Calculated properties

PdBe (No. 62); r2SCAN meta-GGA; bulk modulus K 178 GPa
LiMgMn2Te4 (I-4); r2SCAN meta-GGA; magnetic moment 1.12 μB per atom